Simulation summary

With r²SCAN+rVV10, we obtain for LaBi₂ intermetallic (Pnnm, orthorhombic) a formation enthalpy of -0.89 eV atom⁻¹.
With r²SCAN, we obtain for Pr3MgBi5 (P63/mcm) a K0 of 56 GPa.
Calculations on Hf4Os5Sn (R-3m) with HSE yield a computed E_gap of 0.75 eV.
Calculations on Mg3Br4Cl2 (C2/c) with r²SCAN+rVV10 yield a formation enthalpy of -1.88 eV atom⁻¹.
With r²SCAN, we obtain for cerium nickel silicide (CeNi₆Si₂) (Cmcm, orthorhombic) a net magnetic moment μ of 0.00 Bohr magnetons per atom.
With r²SCAN, we obtain for Cs3Li3As2 (R-3m) a density of 3.45 g/cc, a decomposition energy (negative if stable) of 19 meV/atom and a crystal binding energy relative to isolated atoms of 2.19 eV atom⁻¹.
Calculations on KCr2OF5 (P4/mmm) with r²SCAN+U yield a net magnetic moment μ of 0.00 Bohr magnetons per atom.
With r²SCAN+rVV10, we obtain for lithium chromium sulfide (LiCrS₂) (Pnnm, orthorhombic) a formation enthalpy of -1.21 eV atom⁻¹.
Calculations on CaNiSe₂O₆ (P1̄, triclinic) with r²SCAN+U (remark: the magnetic order is undecided) yield a largest site-resolved magnetic moment of 1.71 μ_B, a spontaneous magnetization of 0.00 T and a lowest energy among non-FM spin configurations, referenced to FM of 0.0 meV per magnetic atom.
Calculations on barium iron oxide (Ba₄FeO₅) (P4̄m2, tetragonal) with r²SCAN+U yield a net magnetic moment μ of 0.00 Bohr magnetons per atom.
With derived from r²SCAN and from the RPA on formation and cohesion (on PBE's orbitals), we obtain for lithium palladium hydride (LiPdH) (P4/mmm, tetragonal) a formation-energy correction from the random phase approximation of 0.04 eV atom⁻¹.
Calculations on ScY₂H₃Te₃ (P6̄2m, hexagonal) (gap: G0W0, wavelength: 480, thickness: 500) with r²SCAN+rVV10 with independent particles and G0W0's gap yield a polarization anisotropy of the absorption onset of 0.53 eV, an α(480 nm) of 6.64 per μm, a maximum theoretical power conversion efficiency (PCE) of a solar absorber layer 500 nm thick of 17.9 % and an IPA optical dielectric constant of 9.47.
Calculations on half-Heusler ScNiBi (F-43m) with GGA-PBE yield a formation enthalpy of -0.64 eV atom⁻¹.
Calculations on LiBaH3 (Pm-3m) with r²SCAN yield a density of 3.83 g/cc, a decomposition energy (negative if stable) of -58 meV/atom and a crystal binding energy relative to isolated atoms of 2.75 eV atom⁻¹. Measurements on LiBaH3 (Pm-3m) find a density of 3.756 g/cm³ (perovskite, X-ray powder diffraction).
With r²SCAN+rVV10, we obtain for Hf₃TeSe₅ (P31m, trigonal) a density of 7.38 g/cc, a decomposition energy (negative if stable) of 7 meV/atom and a crystal binding energy relative to isolated atoms of 5.45 eV atom⁻¹.
Calculations on Lu3HgN (Pm-3m) with GGA-PBE yield an atomic volume of 20.4 Å^3/atom.
With r²SCAN, we obtain for tantalum tungsten palladium selenide (Ta₁₀W₆PdSe₂) (I4/mmm, tetragonal) an atomic volume of 17.6 Å^3/atom.
Calculations on tungsten cobalt nickel silicide (W₂CoNiSi₂) (Amm2, orthorhombic) with r²SCAN yield an atomic volume of 12.0 Å^3/atom.
With r²SCAN, we obtain for quadruple perovskite Mn₄Cu₃CaO₁₂ a density of 5.76 g/cc, a decomposition energy (negative if stable) of -8 meV/atom and a crystal binding energy relative to isolated atoms of 4.85 eV atom⁻¹.
Calculations on WAsOF7 (P21/m) with r²SCAN+D4 yield a net magnetic moment μ of 0.00 Bohr magnetons per atom.
With r²SCAN, we obtain for manganese chromium fluoride (MnCrF₆) (R3̄, rhombohedral) a net magnetic moment μ of 0.00 Bohr magnetons per atom.
Calculations on ThOF₂ (P6₃/mmc, hexagonal) with r²SCAN yield an atomic volume of 13.0 Å^3/atom.
With r²SCAN, we obtain for V₃AsN (Cmcm, orthorhombic) an atomic volume of 12.1 Å^3/atom.
Calculations on thorium palladium arsenide (ThPdAs) (P6₃/mmc, hexagonal) with r²SCAN yield a net magnetic moment μ of 0.11 Bohr magnetons per atom.